When a neutral Ag vacancy in Pt7Ag (Fm-3m) (32-atom cell, Pt-rich) is calculated with DFT-PBEsol, the formation energy is 0.57 eV.